Calculated properties

At the rev-vdW-DF2//r2SCAN+rVV10 level, the reaction [C5H9O2]* + Ru(tmm)(CO)3 → [C5H9O2]Ru(tmm)(CO)2* + CO (Ru(tmm)(CO)3 = tricarbonyl(trimethylenemethane)ruthenium) at a full inhibitor layer of pivalic acid (bound by tBuCOOH + NH2* → C5H9O2* + NH3; 3.4 per nm²), less one molecule per cell, on non-crystalline Si$_3$N$_4$ with 4.3 surface NH$_2$ and 4.3 surface NH per square nanometer (1.16 nm² cell) (remark: not checked against measurements; its edge-sharing tetrahedra may be unusually reactive; one patch of a glass that a learned potential made; the slab has a lower form) shows an energy of the transition state with respect to the separated reactants of 1.28 eV, an activation energy from the adsorbed state of 1.92 eV, a ΔE, separated reactants → adsorbed products of 1.01 eV and a reaction energy to the fully separated products, referenced to the separated reactants of 1.03 eV.
According to r2SCAN+rVV10, the reaction Ru(EtCp)(dmpd) → Ru(dmpd)* + EtCp* (Ru(EtCp)(dmpd) = (2,4-dimethylpentadienyl)(ethylcyclopentadienyl)ruthenium) at a full inhibitor layer of 3-hexyne (bound by hexyne → C6H9* + ½ H2; 2.8 per nm²) on bare TiN(100) (1.78 nm² cell) (remark: not checked against measurements; a surface atom is drawn up, over an unknown barrier; from a constrained structure, not a true saddle) has an energy of the transition state with respect to the separated reactants of 4.23 eV, an activation energy from the adsorbed state of 5.08 eV and a shift of the transition-state energy by the inhibitor, inhibited less uninhibited surface, each at its best site of 3.96 eV.
At the r2SCAN+rVV10 level, the reaction MoO2Cl2 → MoO2Cl* + Cl* at a full inhibitor layer of ethanol (bound by EtOH + OH* → C2H5O* + H2O; 5.9 per nm²) on a-HfO$_2$ with a surface OH coverage of 6.7 per nm² (1.19 nm² cell) (remark: not checked against measurements; one patch of a glass that a learned potential made) shows an energy of the transition state with respect to the separated reactants of 0.40 eV, an activation energy from the adsorbed state of 0.94 eV, a shift of the transition-state energy by the inhibitor, inhibited less uninhibited surface, each at its best site of 2.14 eV and a ΔE, separated reactants → adsorbed products of 0.34 eV.
At the rev-vdW-DF2//r2SCAN+rVV10 level, the reaction MoCl5 → MoCl4* + Cl* on disordered RuO2 layer on Ru(0001), with 3.8 OH per nm² (a model of ruthenium's native oxide) (1.57 nm² cell) (remark: r2SCAN+rVV10 missed its lab check on barriers; a lower path may exist; its electronic state is in doubt; one patch of a glass that a learned potential made; other bonds change too) shows an energy of the transition state with respect to the separated reactants of -1.75 eV.
According to rev-vdW-DF2//r2SCAN+rVV10, the reaction [C2H2N3]* + Hf(NMe2)4 → NMe2* + [C2H2N3]Hf(NMe2)3 (Hf(NMe2)4 = tetrakis(dimethylamido)hafnium) at a full inhibitor layer of 1,2,4-triazole (bound by triazole + OH* → C2H2N3* + H2O; 3.4 per nm²) on a-SiO$_2$ with a surface OH coverage of 4.1 per nm² (1.45 nm² cell) (remark: not checked against measurements; from a constrained structure, not a true saddle; one patch of a glass that a learned potential made; the slab has a lower form) has an energy of the transition state with respect to the separated reactants of -0.06 eV and an activation energy from the adsorbed state of 0.81 eV.
According to rev-vdW-DF2//r2SCAN+rVV10, the reaction NiCp2 → Ni(C5H5)* + C5H5* (NiCp2 = bis(cyclopentadienyl)nickel) on pristine Ru(0001) (1.01 nm² cell) (remark: r2SCAN+rVV10 missed its lab check on barriers; a higher saddle may lie on the way; crowded by its periodic images) has an energy of the transition state with respect to the separated reactants of -3.54 eV.
According to r2SCAN+rVV10, the reaction O-[C4H12NSi]* + HfCl4 → O-HfCl3* + [C4H12NSi]Cl at a full inhibitor layer of bis(dimethylamino)dimethylsilane (bound by SiMe2(NMe2)2 + H* → SiC4H12N* + C2H7N; 1.8 per nm²) on amorphous Al2O3 with 7.2 OH per nm² (1.11 nm² cell) (remark: not checked against measurements; an unconfirmed saddle; one patch of a glass that a learned potential made; the slab has a lower form) has an energy of the transition state with respect to the separated reactants of 0.63 eV and an activation energy from the adsorbed state of 2.09 eV.
At the r2SCAN+rVV10 level, the reaction O-H* + Hf(NMe2)4 → O-Hf(NMe2)3* + HNMe2 (Hf(NMe2)4 = tetrakis(dimethylamido)hafnium) at a full inhibitor layer of (dimethylamino)trimethylsilane (bound by SiMe3(NMe2) + H* → SiC3H9* + C2H7N; 3.0 per nm²), less one molecule per cell, on hydroxylated m-ZrO$_2$($\bar{1}$11) surface (4.5 bridging OH/nm²) (1.33 nm² cell) (remark: not checked against measurements) shows an energy of the transition state with respect to the separated reactants of -0.41 eV, an activation energy from the adsorbed state of 0.46 eV, a shift of the transition-state energy by the inhibitor, inhibited less uninhibited surface, each at its best site of 2.07 eV, a ΔE, separated reactants → adsorbed products of -1.17 eV and a reaction energy to the fully separated products, referenced to the separated reactants of -1.17 eV.